Calculated properties

crystal, symmetry, system, theory, remark, result
Bi₅SbSe₄Te₅, P3m1, -, PBEsol+D3, -, calculated maximum bandgap in the neighbourhood of the Fermi energy 0.328 eV; calculated energy gap between occupied and unoccupied states 0.328 eV
SeS2, C2, -, r2SCAN+D3(BJ), doubtful: it relaxed to a cell whose proportions differ from the given one's by over 8%, "directionally averaged hole effective mass (harmonic mean) 0.628 m_e; mixing enthalpy (reference states: Se and S, both in space group P3221) 24.25 meV atom⁻¹"
BaEuTi₂O₆ (barium europium titanium oxide), I4̄2m, -, PBEsol+U, doubtful: so small a gap may close between the k-points, calculated E_gap 0.08 eV
Al₃As₂Sb, I4̄m2, -, PBEsol+D3(BJ), -, effective mass of electrons 0.33 m_e
MgZn₃O₄ (magnesium zinc oxide), P3m1, "(112̄0) face, 4.9 Å film", r2SCAN+rVV10, -, ionisation energy 5.92 eV
PtNiGeSi, P2₁/m, "(0 1 0) face, 5.3 Å film", r2SCAN+rVV10, -, surface formation energy 1.81 J/m²
CdTeMoO₆, P4̄2₁m, -, r2SCAN+D3(BJ)-ATM, doubtful, directionally averaged hole effective mass (harmonic mean) 2.357 m_e
In₂Ga₂AlP₅ (indium gallium aluminum phosphide), Cm, "(0 1 0) face, 7.9 Å film", PET-OMat-S (machine-learned potential), -, surface formation energy 0.67 J/m²
GaAl₂InO₆ (gallium aluminum indium oxide), Pm, -, MACE-MPA-0 (machine-learned potential), -, G_Hill 87.55 GPa; Hill-averaged Young's modulus 226.7 GPa; highest zone-center phonon frequency of the computed cell 720.1 1/cm; mixing enthalpy with respect to Pm GaAl₃O₆ and Pm GaIn₃O₆ -27.29 meV atom⁻¹; Poisson's ratio from the Hill-averaged bulk and shear moduli 0.294; vL (polycrystal) 7.538 km s⁻¹
PtNiSi₂ (platinum nickel silicide), Pmn2₁, "(1 0 0) face, 5.3 Å film", r²SCAN, -, density of states within about 0.2 eV of the Fermi energy 0.430 states/eV per atom
Cu₃AlIn₂O₆ (copper aluminum indium oxide), C2/m, -, MACE-MPA-0 (machine-learned potential), -, K0 131 GPa
Li4Zn4AsP3, P-43m, -, GGA-PBE, -, formation energy -0.55 eV per atom